Formula & Symmetry & Case & Method & Result \\
\hline
FeRbF6 & No. 148 & keeping the KFeF6 lattice & PET-OMat-S (machine-learned potential) & shear modulus (VRH average) 9.88 GPa; Young's modulus (Voigt–Reuss–Hill average) 26.18 GPa; stiffness matrix element C11 44.30 GPa; stiffness matrix element C12 18.29 GPa; stiffness matrix element C13 10.83 GPa; stiffness matrix element C33 55.52 GPa \\
BiGaIr2Nb2 & No. 122 & - & r²SCAN & shear modulus (VRH average) 68.47 GPa; Young's modulus (Voigt–Reuss–Hill average) 181.9 GPa; stiffness matrix element C11 257.3 GPa; stiffness matrix element C12 138.4 GPa; stiffness matrix element C13 135.6 GPa \\
Pb4PdPtBa2 & No. 38 & - & MACE-MPA-0 (machine-learned potential) & shear modulus (VRH average) 13.85 GPa; Young's modulus (Voigt–Reuss–Hill average) 36.80 GPa; Hill-averaged Poisson ratio 0.328; speed of sound (longitudinal, polycrystalline) 2.343 km/s; aggregate shear-wave velocity V_S 1.185 km/s; Debye temperature (elastic) 127.9 K \\
CoRuBaO6 & No. 162 & - & PET-OMat-S (machine-learned potential) & shear modulus (VRH average) 26.16 GPa; Young's modulus (Voigt–Reuss–Hill average) 70.55 GPa; stiffness matrix element C11 171.7 GPa; stiffness matrix element C12 97.83 GPa; stiffness matrix element C13 39.43 GPa; stiffness matrix element C33 81.05 GPa \\